Computed values

Crystal & Case & Method & Remark & Result \\
\hline
gaseous V(NtBu)F3 & name: (tert-butylimido)trifluorovanadium & ωB97M-V//ωB97X-D3(BJ) & spin-contaminated; the ion is at best metastable & change in the cation's energy on relaxing from the neutral's geometry -0.59 eV \\
gaseous V(NtBu)H3 & name: (tert-butylimido)trihydridovanadium & ωB97M-V//ωB97X-D3(BJ) & spin-contaminated; lacks the spin-orbit correction & change in the cation's energy on relaxing from the neutral's geometry (the cation is rearranged) -3.97 eV \\
gaseous Ti(OMe)3(OSiMe3) & name: trimethoxo(trimethylsiloxo)titanium & ωB97M-V//ωB97X-D3(BJ) & - & change in the cation's energy on relaxing from the neutral's geometry -0.90 eV \\
gaseous La(OEt)3 & name: triethoxolanthanum & ωB97M-V//ωB97X-D3(BJ) & - & change in the cation's energy on relaxing from the neutral's geometry -0.92 eV; change in the anion's energy on relaxing from the neutral's geometry -0.03 eV \\
gaseous Fe(CO)4(PMe3) & name: tetracarbonyl(trimethylphosphine)iron & ωB97M-V//ωB97X-D3(BJ) & - & change in the cation's energy on relaxing from the neutral's geometry -0.83 eV \\
gaseous SbH2(NEt2) & name: (diethylamido)dihydridoantimony & ωB97M-V//ωB97X-D3(BJ) & the ion is at best metastable & change in the cation's energy on relaxing from the neutral's geometry -0.62 eV \\